DFT results

- hexagonal lanthanum oxide, Al_La defect, charge -1, spin 1/2, about Cs symmetry, nucleus: La with 7 O at 2.32 to 2.73 Å, 3.86 Å from the atom with the most spin, mean of 2 alike: PBEsol on HSE06 geometries (remark: hardly checked against measurements for such a metal; the cell is far too small for this state; the orbital term is left out, and may be large; the isotropic part lacks core polarization) isotropic part of the ¹³⁹La hyperfine tensor 21.4 MHz, ¹³⁹La dipolar hyperfine term A_dip (A∥ = A_iso + 2A_dip) -0.35 MHz